Simulation summary

[LAK on r²SCAN geometries] amorphous In-Ga oxide (In:Ga = 1:1), Ga atom (bonded to 4 O; 3.71 Å from the defect) at an O vacancy (charge 0; the missing O was bonded to 1 In and 2 Ga; nearest metals Ga at 1.4 Å, In at 1.9 Å, Ga at 2.2 Å, In at 3.6 Å and Ga at 3.7 Å) (remark: such values missed their lab check; a learned potential made the glass): ⁷¹Ga quadrupole coupling C_Q (eQV_zz/h) = 33.0 MHz
[r²SCAN] Ga₂O₃ in the amorphous state, Ga atom (bonded to 5 O; 3.99 Å from the defect) at an O vacancy (charge 0; the missing O was bonded to 3 Ga; nearest metals Ga at 1.4 Å, Ga at 1.5 Å, Ga at 2.3 Å, Ga at 3.3 Å and Ga at 3.3 Å) (remark: such values missed their lab check; a learned potential made the glass): ⁷¹Ga quadrupole coupling C_Q (eQV_zz/h) = -13.7 MHz, electric field gradient asymmetry parameter = 0.80
[HSE06 on r²SCAN geometries] amorphous In-Ga-Zn oxide (In:Ga:Zn = 3:2:1), Ga atom (bonded to 5 O; 3.32 Å from the defect) at an O vacancy holding one H (charge -1; as H on metal; the missing O was bonded to 2 In and 1 Ga; nearest metals Ga at 1.7 Å, In at 1.8 Å, In at 2.2 Å, Ga at 3.1 Å and Ga at 3.4 Å) (remark: such values missed their lab check; a learned potential made the glass; it may ionize in a larger cell; metals trap two of the electrons, and in HSE06 such forms are almost never as stable as charge +1): ⁷¹Ga quadrupole coupling C_Q (eQV_zz/h) = 16.5 MHz
[HSE06 on r²SCAN geometries] amorphous Ga-Zn-O with Ga:Zn = 1:1, Ga atom (bonded to 4 O; 2.58 Å from the defect) at interstitial H (charge +1; as a hydroxyl; nearest metals Zn at 2.5 Å, Ga at 2.5 Å, Ga at 2.5 Å, Ga at 2.6 Å and Zn at 2.8 Å) (remark: such values missed their lab check; a learned potential made the glass; includes a lasting rearrangement of the glass): ⁷¹Ga quadrupole coupling C_Q (eQV_zz/h) = 9.4 MHz
[r²SCAN] amorphous InGaZnO_x (In/Ga/Zn molar ratio 2/3/1), Ga atom (neighbours O at 1.87, 1.87 and 1.88 Å; H at 1.58 Å; nearest metal Ga at 3.04 Å; 1.58 Å from the defect) at an O vacancy holding one H (charge +1; as H on metal; the missing O was bonded to 2 Ga and 1 Zn; nearest metals Ga at 1.7 Å, Zn at 2.2 Å, Ga at 2.2 Å, Zn at 2.8 Å and Ga at 3.2 Å) (remark: such values missed their lab check; a learned potential made the glass; includes a lasting rearrangement of the glass): ⁷¹Ga quadrupole coupling C_Q (eQV_zz/h) = 18.6 MHz, electric field gradient asymmetry parameter = 0.78
[LAK on r²SCAN geometries] amorphous InGaZnO_x (In/Ga/Zn molar ratio 1/3/2), Ga atom (with a share of the trapped electrons; neighbours O at 1.85, 2.01 and 2.08 Å; nearest metal Zn at 2.57 Å; 1.59 Å from the defect) at an O vacancy with one H 2.1 Å away (charge -1; as H on metal; the missing O was bonded to 1 In, 1 Ga and 1 Zn; the metals nearest to the vacant site are Zn at 1.5 Å, Ga at 1.6 Å, In at 2.4 Å, Ga at 3.1 Å and Zn at 3.3 Å) (remark: such values missed their lab check; a learned potential made the glass; the structure isn't a minimum in HSE06; metals trap two of the electrons, and in HSE06 such forms are almost never as stable as charge +1): ⁷¹Ga quadrupole coupling C_Q (eQV_zz/h) = -30.3 MHz, electric field gradient asymmetry parameter = 0.58
[LAK on r²SCAN geometries] amorphous InGaZnO4 of low density (5.53 g/cm³), Ga atom (bonded to 4 O; 3.41 Å from the defect) at an O vacancy holding two H (charge 0; as two H on metals; the missing O was bonded to 3 In and 1 Ga; nearest metals Ga at 1.9 Å, In at 2.3 Å, In at 2.4 Å, In at 2.8 Å and Zn at 3.3 Å) (remark: such values missed their lab check; a learned potential made the glass; includes a lasting rearrangement of the glass): ⁷¹Ga quadrupole coupling C_Q (eQV_zz/h) = -11.8 MHz
[HSE06 on r²SCAN geometries] amorphous InGaZnO_x (In/Ga/Zn molar ratio 1/4/1), Ga atom (bonded to 5 O at 1.90 to 1.98 Å), quenched structure 3, no defects (remark: such values missed their lab check; a learned potential made the glass): ⁷¹Ga quadrupole coupling C_Q (eQV_zz/h) = 16.3 MHz
[r²SCAN] amorphous Ga-Zn-O with Ga:Zn = 5:1, Ga atom (bonded to 5 O; 2.38 Å from the defect) at interstitial H (charge +1; as a hydroxyl; nearest metals Ga at 2.4 Å, Ga at 2.4 Å, Ga at 2.6 Å, Zn at 2.7 Å and Zn at 3.1 Å) (remark: such values missed their lab check; a learned potential made the glass): ⁷¹Ga quadrupole coupling C_Q (eQV_zz/h) = 12.9 MHz, electric field gradient asymmetry parameter = 0.43
[LAK on r²SCAN geometries] amorphous Ga-Zn oxide (Ga:Zn = 1:2), Ga atom (bonded to 4 O; 2.69 Å from the defect) at interstitial H (charge -1; as H on metal; nearest metals Zn at 1.7 Å, Ga at 1.8 Å, Ga at 2.7 Å, Zn at 2.8 Å and Zn at 3.0 Å) (remark: such values missed their lab check; a learned potential made the glass; usually not the lowest form at this charge; includes a lasting rearrangement of the glass): ⁷¹Ga quadrupole coupling C_Q (eQV_zz/h) = 17.0 MHz
[LAK on r²SCAN geometries] amorphous In-Ga oxide (In:Ga = 1:5), Ga atom (bonded to 5 O; 3.92 Å from the defect) at an O vacancy (charge +2; the missing O was bonded to 1 In and 2 Ga; nearest metals Ga at 2.1 Å, Ga at 2.4 Å, In at 2.5 Å, Ga at 3.6 Å and Ga at 3.6 Å) (remark: such values missed their lab check; a learned potential made the glass; includes a lasting rearrangement of the glass; the sign means little, as η is near 1): ⁷¹Ga quadrupole coupling C_Q (eQV_zz/h) = 13.0 MHz
[HSE06 on r²SCAN geometries] amorphous InGaZnO_x (In/Ga/Zn molar ratio 1/2/1), Ga atom (bonded to 4 O; 3.84 Å from the defect) at interstitial H (charge +1; as a hydroxyl; nearest metals Zn at 2.4 Å, Ga at 2.5 Å, In at 2.7 Å, Zn at 2.8 Å and Zn at 2.9 Å) (remark: such values missed their lab check; a learned potential made the glass): ⁷¹Ga quadrupole coupling C_Q (eQV_zz/h) = 19.9 MHz
[LAK on r²SCAN geometries] amorphous Ga-Zn-O with Ga:Zn = 2:1, Ga atom (bonded to 4 O; 3.09 Å from the defect) at an O vacancy (charge +2; the missing O was bonded to 3 Ga; nearest metals Ga at 2.3 Å, Ga at 2.4 Å, Ga at 2.7 Å, Zn at 2.9 Å and Ga at 3.1 Å) (remark: such values missed their lab check; a learned potential made the glass; includes a lasting rearrangement of the glass): ⁷¹Ga quadrupole coupling C_Q (eQV_zz/h) = 15.0 MHz
[HSE06 on r²SCAN geometries] amorphous In-Ga-O with In:Ga = 1:2, Ga atom (bonded to 5 O at 1.86 to 2.16 Å), quenched structure 3, no defects (remark: such values missed their lab check; a learned potential made the glass): ⁷¹Ga quadrupole coupling C_Q (eQV_zz/h) = 13.2 MHz
[HSE06 on r²SCAN geometries] amorphous In-Ga-O with In:Ga = 2:1, Ga atom (bonded to 4 O; to 5 O without the defect; 2.64 Å from the defect) at interstitial H (charge -1; as H on metal; nearest metals Ga at 1.5 Å, In at 2.5 Å, Ga at 2.6 Å, Ga at 3.1 Å and In at 3.4 Å) (remark: such values missed their lab check; a learned potential made the glass; usually not the lowest form at this charge; includes a lasting rearrangement of the glass): ⁷¹Ga quadrupole coupling C_Q (eQV_zz/h) = 30.3 MHz